First-principles data

Within HISS, low-density amorphous InGaZnO₄ (mass density 5.53 g/cm³) containing an O_i defect (peroxide dumbbell when relaxed at charge 0, O–Zn 1.96 Å and O–In 2.13 Å at one end, O–In 2.18/2.24/2.33 Å at the other) (remark: a learned potential made the glass; not checked against measurements, and a related check on crystals missed; one site in one model; includes a lasting rearrangement of the glass) is found to have a transition level below conduction band (0/-2) of 0.97 eV and a transition level above valence band (0/-2) of 2.47 eV.